Computed values

transition-state theory on ωB97M-V//r2SCAN+rVV10 run on amorphous SiO2 surface bearing 4.1 OH groups per nm², reaction O-H* + O-WCl5* → (O)2WCl4* + HCl (later ligand exchange; following O-H* + WCl6 → O-WCl5* + HCl; the grafted W is bonded to one O of the surface), periodic surface cell, 1.45 nm² (remark: r2SCAN+rVV10 missed its lab check on barriers; may be largely strain; one patch of a glass that a learned potential made) finished: log10(k/s⁻¹) at 100 °C = -12.6, log10(k/s⁻¹) at 200 °C = -7.4, log10(k/s⁻¹) at 300 °C = -4.1, log10(k/s⁻¹) at 400 °C = -1.7
transition-state theory on rev-vdW-DF2//r2SCAN+rVV10 run on bare Ge(100), with buckled dimers (p(2×2)), reaction NH3 → NH2* + H* (dissociative adsorption), 1.28 nm² cell (remark: r2SCAN+rVV10 missed its lab check on barriers) finished: common logarithm of the rate constant in s⁻¹ for the adsorbed reactant to cross the barrier at 400 °C = 4.3
transition-state theory on HSE06-D3(BJ)//r2SCAN+rVV10 with a ωB97M-V cluster correction run on otherwise H-covered Si(110), reaction Ge2H5* + H* → GeH2* + GeH4(g) (elimination from an adsorbed fragment; the group's GeH3 leaves with the other site's H, and its Ge atom bonds to that site) at two bonded surface atoms (Ge-Ge2H5 and Ge-H), 1.25 nm² cell (remark: not checked against measurements; the saddle may be that of another motion; this method's largest rise lies between other states) finished: log10 of the barrier-crossing rate constant (k in s⁻¹) at 400 °C = -2.5, log10 of the barrier-crossing rate constant (k in s⁻¹) at 600 °C = 1.5, log10 of the barrier-crossing rate constant (k in s⁻¹) at 800 °C = 3.9, log10 of the barrier-crossing rate constant (k in s⁻¹) at 1000 °C = 5.6
transition-state theory on HSE06-D3(BJ)//r2SCAN+rVV10 with a CCSD(T) cluster correction run on Si(100)-2×1 fully terminated by H–Si–Si–H dimers, reaction Si-H* + PCl3 → Si-PCl2* + HCl (ligand exchange on a hydrogen-ended surface), slab area 1.18 nm² per cell (remark: not checked against measurements; a lower path may exist) finished: lg(k/s⁻¹) for passage over the barrier from the adsorbed state at 300 °C = -7.0, lg(k/s⁻¹) for passage over the barrier from the adsorbed state at 400 °C = -4.0
transition-state theory on RPBE//r2SCAN+rVV10 run on (0001) surface of β-Si3N4 terminated by NH2 (6.0 nm⁻²) and NH (6.0 nm⁻²), etch step (*N)HfF3 + HF(g) + H2O(g) → *NH + HfF4(g) + H2O(g) (HF breaking the last Hf-N back bond, with H2O as the proton's relay; once the site has reacted with 2 HF; Hf in place of the reacting Si atom; the site also has a dative bond to *NH2), supercell cross-section 1.50 nm² (remark: r2SCAN+rVV10 missed its lab check on barriers; a higher saddle may lie on the way) finished: log10 of the rate constant in s⁻¹ for passage from the adsorbed state through the TS at 25 °C = -8.5, log10 of the rate constant in s⁻¹ for passage from the adsorbed state through the TS at 250 °C = 0.3, log10 of the rate constant in s⁻¹ for passage from the adsorbed state through the TS at 600 °C = 5.0
transition-state theory on r2SCAN+rVV10 run on hydroxylated α-Al2O3(0001) surface with 15.3 nm⁻² of bridging OH, reaction O-H* + SiF4 → O-SiF3* + HF (first ligand exchange), slab area 1.37 nm² per cell (remark: this method missed its lab check on barriers; a lower path may exist; the products lie above the transition state) finished: lg(k/s⁻¹) for passage over the barrier from the adsorbed state at 100 °C = 8.4, lg(k/s⁻¹) for passage over the barrier from the adsorbed state at 200 °C = 9.3, lg(k/s⁻¹) for passage over the barrier from the adsorbed state at 300 °C = 10.0, lg(k/s⁻¹) for passage over the barrier from the adsorbed state at 400 °C = 10.4